{"compound": "La/Cl co-substituted polar orthorhombic ZrO2, La at 6.25% of the cation sublattice and Cl at 3.12% of the anion sublattice", "system": "unstressed, one Zr30La2O62Cl2 SQS, uniform polarization inversion, SA-type oxygen displacement across the cation planes, Pbcm structure on the path", "method": "HSE06 on r2SCAN+rVV10 geometries", "remark": "not checked against measurements", "polarization switching barrier [meV per formula unit]": 130.2}